With vdW-DF2, we obtain for rhombohedral O8Sb2Sr3 in R-3m, rhombohedral a formation enthalpy of -2.29 eV per atom.

With rev-vdW-DF2, we obtain for Ti3W3Ge2Si in P-62m an electronic density of states near the Fermi level (within about 0.2 eV) of 0.815 states/eV per atom.

With HISS, we obtain for orthorhombic SeSiZr3 in Cmcm, orthorhombic ((001) in-plane biaxial strain of +2.4%) an average volume per atom of 21.0 A^3/atom.

With r2SCAN, we obtain for orthorhombic Cu3RhSc2Si4 in C222, orthorhombic an electronic density of states near the Fermi level (within about 0.4 eV) of 0.410 states/eV per atom, a maximum zone-centre phonon frequency ω_max of the modelled cell of 502.2 cm-1 and an excess enthalpy over a mechanical mixture of I4/mmm ScRh2Si2 and I4/mmm ScCu2Si2 of 24.73 meV/atom.

With OFR2, we obtain for tetragonal MgS2Zn in I-42d, tetragonal a formation enthalpy of -1.20 eV per atom.

With LDA, we obtain for tetragonal AuPdTi in I4mm, tetragonal an average volume per atom of 15.2 A^3/atom.

Calculations on monoclinic Cd2Mg2STe3 in Cm, monoclinic (-3.6% biaxial (001) strain at constant perpendicular cell length) with HSE06 yield a theoretical Eg^dir of 2.161 eV.

With PET-OMAD-S (machine-learned potential), we obtain for cubic Br6IrKRb2 in Fm-3m, cubic an elastic modulus C11 of 42.70 GPa, an elastic modulus C12 of 5.07 GPa, an elastic modulus C44 of -0.45 GPa and a maximum zone-centre phonon frequency ω_max of the modelled cell of 236.0 cm-1.

With MACE-MPA-0 (machine-learned potential), we obtain for orthorhombic BCoFe in Ima2, orthorhombic an average volume per atom of 8.8 A^3/atom.

Calculations on orthorhombic Mg3SeTe3Zn in Pmm2, orthorhombic with r2SCAN yield a wavenumber of the lowest-lying optical phonon at the Brillouin zone centre (negative if imaginary) of 47.00 cm-1, a mean high-frequency relative permittivity of 5.403 and a directionally averaged long-wavelength refractive index of 2.324.

With r2SCAN, we obtain for orthorhombic LuN2OTa in Pmc21, orthorhombic a formation enthalpy of -2.13 eV per atom.

Calculations on MgHg2ZnSe4 in R3m (+2.4% uniaxial strain along [0001]) with HISS+SOC yield a theoretical electronic band gap of 1.11 eV.